Calculations on the transition state for the gas-phase ligand-exchange reaction TiBr4 + TiCl4 → TiBr3Cl + TiBrCl3 (step 1 of the 2-step path with 2S+1 = 1) with ωB97X-D3(BJ) yield a separation of the titanium and bromine atoms between which the reaction forms a bond of 3.05 Å and a Mayer bond order of the Ti–Br bond formed in the reaction of 0.22.